Simulation summary

A surface Ti atom (bonded to 8 Si, and to F of the adsorbate; 0.2 Å above the adsorbate-free surface's top heavy atom) beside reacted octafluorocyclobutane (split into F (on Ti), C4F5 (on Ti) and 2 × F (on Si and Ti)) on bare C54-phase TiSi2(001) (surface coverage 0.64 nm⁻²) was studied in r2SCAN+rVV10 (remark: the thin slab distorts; the surface is metastable, as it has a lower form; other products may be lower), where its shortest Ti-Si bond distance equals 2.62 Å, its length of the longest titanium–silicon bond equals 2.90 Å and its Ti–F(ads) bond length equals 1.79 Å.